Task: estimate the vdW-DF-cx result for Co9 Ta2 Ti1 [P3̄m1, #164] (uniaxial [0001] strain of +2.4%).
Answer: density of states within about 0.4 eV of the Fermi energy 1.256 states/eV per atom

Q: What does DFT-PBE give for orthorhombic TiNiSi [Pnma, #62] (biaxially strained by +3% in the (100) plane, cell otherwise fixed)?
A: The density of states within about 0.4 eV of the Fermi energy is 0.636 states/eV per atom, the strain-induced change in total energy is 27.77 meV per atom and the avg. in-plane stress (+ = tension) is 10.75 GPa.

Task: estimate the r2SCAN+rVV10 result for As1 I1 W1 [Pm, #6] (biaxially strained by -4.5% in the (001) plane).
Answer: density of states within about 0.4 eV of the Fermi energy 0.451 states/eV per atom

Task: estimate the revPBE result for ordered Hf₀.₅Zr₀.₅Ge [Pmmn, #59].
Answer: density of states within about 0.4 eV of the Fermi energy 0.434 states/eV per atom

Q: What does r2SCAN+D3(BJ) give for Cu3 In5 Sb1 Sn3 [Amm2, #38]?
A: The density of states within about 0.4 eV of the Fermi energy is 0.373 states/eV per atom.

Task: estimate the DFT-PBE result for Cu1 Li1 Mn4 S8 [F4̄3m, #216].
Answer: density of states within about 0.4 eV of the Fermi energy 0.461 states/eV per atom, spin polarisation near the Fermi level -72.40 % and maximum atom-resolved spin moment 2.462 Bohr magnetons

Q: What does DFT-PBEsol give for Co3 Rh1 [P6̄m2, #187] (P = 5 GPa)?
A: The density of states within about 0.4 eV of the Fermi energy is 1.131 states/eV per atom and the maximum atom-resolved spin moment is 1.593 Bohr magnetons.

Q: What does DFT-r2SCAN give for C6 Mo1 Si2 Ti3 [C2, #5] (biaxially strained by -2% in the (001) plane)?
A: The density of states within about 0.4 eV of the Fermi energy is 0.413 states/eV per atom, the strain-induced change in total energy is 6.639 meV per atom and the avg. in-plane stress (+ = tension) is -4.397 GPa.

Task: estimate the DFT (LDA) result for Ru3WO8 [R-3].
Answer: density of states within about 0.4 eV of the Fermi energy 0.623 states/eV per atom

Q: What does LDA+SOC give for Cd1 Ni1 Pd2 [Pmm2, #25] (FM) (remark: doubtful)?
A: The density of states within about 0.4 eV of the Fermi energy is 0.935 states/eV per atom.

Task: estimate the DFT (LDA) result for TaWSe4 [Pmmn] (+2% uniaxial strain along [001], other dimensions held) (remark: doubtful).
Answer: density of states within about 0.4 eV of the Fermi energy 0.462 states/eV per atom

Q: What does rev-vdW-DF2 give for Cr1 Ta1 Te4 [P2/m, #10] (AFM, alternating (010) planes)?
A: The density of states within about 0.4 eV of the Fermi energy is 0.425 states/eV per atom, the maximum atom-resolved spin moment is 2.613 Bohr magnetons and the total energy with respect to the ferromagnetically initialized calculation is -32.60 meV per Cr atom.

Q: What does DFT-PBEsol give for Nb3AsP2 [Cm] (+3% biaxial strain in the (001) plane)?
A: The density of states within about 0.4 eV of the Fermi energy is 0.295 states/eV per atom, the strain-induced change in total energy is 25.96 meV per atom and the avg. in-plane stress (+ = tension) is 8.684 GPa.

Task: estimate the DFT-r2SCAN result for Nb1 O2 [C2/m, #12] (-4.5% strain along the [001] axis, no transverse cell relaxation) (remark: doubtful: the average over energy may be far from the value at the Fermi level itself, and can even change the other way).
Answer: density of states within about 0.4 eV of the Fermi energy 0.294 states/eV per atom

Task: estimate the DFT-PBE result for Ge2 Pb1 Si1 [P3m1, #156] (biaxially strained by +1.6% in the (0001) plane).
Answer: density of states within about 0.4 eV of the Fermi energy 0.170 states/eV per atom, strain-induced change in total energy 4.182 meV per atom and avg. in-plane stress (+ = tension) 1.547 GPa

Task: estimate the r2SCAN+D3(BJ) result for As1 Bi2 Cl1 Lu2 [P3m1, #156].
Answer: density of states within about 0.4 eV of the Fermi energy 0.591 states/eV per atom

Q: What does SCAN give for Nb1 O4 Zr1 [P2₁/m, #11] (remark: doubtful)?
A: The density of states within about 0.4 eV of the Fermi energy is 0.541 states/eV per atom.

Q: What does SCAN give for VW2MoSi8 [P2/m]?
A: The density of states within about 0.4 eV of the Fermi energy is 0.239 states/eV per atom.

Task: estimate the GFN1-xTB (tight binding) result for Se8 W3 Zr1 [Pmm2, #25].
Answer: density of states within about 0.4 eV of the Fermi energy 0.314 states/eV per atom

Q: What does DFT-PBE give for Ir3 O8 Rh1 [Cmmm, #65] (shear strain of +1.12% between the [001] and [010] directions)?
A: The density of states within about 0.4 eV of the Fermi energy is 0.492 states/eV per atom, the strain-induced change in total energy is 0.446 meV per atom and the shear stress σs is 1.177 GPa.

Task: estimate the DFT-r2SCAN result for RbOs₂O₆ beta-pyrochlore.
Answer: density of states within about 0.4 eV of the Fermi energy 0.581 states/eV per atom

Q: What does DFT-PBEsol give for Co3Pt2Cu3Al8 [Pmm2] (+1.2% biaxial strain in the (001) plane)?
A: The density of states within about 0.4 eV of the Fermi energy is 0.382 states/eV per atom, the spin polarisation near the Fermi level is 0.39 %, the maximum atom-resolved spin moment is 0.524 Bohr magnetons, the strain-induced change in total energy is 1.116 meV per atom and the avg. in-plane stress (+ = tension) is 1.366 GPa.

Q: What does DFT-PBEsol give for Ta4CN [P312]?
A: The density of states within about 0.4 eV of the Fermi energy is 0.324 states/eV per atom.

Task: estimate the DFT-r2SCAN result for WHfO4 [Pnc2].
Answer: density of states within about 0.4 eV of the Fermi energy 0.565 states/eV per atom

Q: What does DFT-r2SCAN give for Nb1 O8 W3 [Cm, #8] (using the NbV₃O₈ cell parameters) (remark: doubtful: a control may not isolate what it is meant to, or may not be quite as described)?
A: The density of states within about 0.4 eV of the Fermi energy is 0.380 states/eV per atom.

Q: What does DFT-PBE give for Se6 Si1 W6 Zn1 [P6̄, #174] (uniaxial [0001] strain of +1.5%)?
A: The density of states within about 0.4 eV of the Fermi energy is 0.317 states/eV per atom, the strain-induced change in total energy is 3.337 meV per atom and the longitudinal stress in uniaxial tension (+) or compression (−) is 3.816 GPa.

Task: estimate the DFT-PBEsol result for Fe2 Mn1 Ni9 [Cmmm, #65].
Answer: density of states within about 0.4 eV of the Fermi energy 0.834 states/eV per atom, spin polarisation near the Fermi level -33.95 % and maximum atom-resolved spin moment 3.225 Bohr magnetons

Q: What does DFT-r2SCAN give for Mo2 Nb1 S8 W1 [Pmm2, #25] (biaxially strained by -3% in the (010) plane)?
A: The density of states within about 0.4 eV of the Fermi energy is 0.225 states/eV per atom.

Task: estimate the optB88-vdW result for TaSi5C2Ge4 [Pm] (remark: doubtful).
Answer: density of states within about 0.4 eV of the Fermi energy 0.265 states/eV per atom

Q: What does DFT-PBEsol give for Nb2 O8 Ti1 W1 [Pm, #6]?
A: The density of states within about 0.4 eV of the Fermi energy is 0.466 states/eV per atom.

Q: What does PW91 give for Co1 Mn1 Ni2 [Pmmm, #47] (uniaxial [001] strain of -1%)?
A: The density of states within about 0.4 eV of the Fermi energy is 1.191 states/eV per atom and the maximum atom-resolved spin moment is 2.845 Bohr magnetons.

Task: estimate the WC result for Ge1 Ni2 [Pnma, #62] (biaxially strained by -2.25% in the (001) plane).
Answer: density of states within about 0.4 eV of the Fermi energy 0.507 states/eV per atom